We ran r2SCAN+rVV10 on Ti(0001)/Cu2MgSiSe4(010) (remark: this method failed a lab check: work of separation) and found that its work of separation W_sep is 2.65 J/m^2.